Calculated properties

According to r2SCAN+rVV10, a Cl atom (bonded to Ge of the surface) of reacted SiHCl3 (split into Cl2HSi (on Ge) and Cl (on Ge)) on adsorbate-free Ge(100) with buckled Ge-Ge dimers in a p(2×2) arrangement (adsorbed at an areal density of 0.78/nm²) (remark: other products may be lower) has a bond length Cl-Ge (to the surface) of 2.20 Å and a height above the adsorbate-free surface's top heavy atom of 1.6 Å.